{"compound": "monoclinic Pd8ZnBi2", "space_group": "No. 12", "method": "r²SCAN", "unscreened plasma energy of free electrons [eV]": 3.96, "least unscreened plasma energy over polarisations [eV]": 3.61, "plasmonic quality −ε1/ε2 at 633 nm": 0.32, "sunlight absorbed by an opaque piece [%]": 36, "daylight through a 10 nm film [%]": 24, "width of hyperbolic range [eV]": 0.00}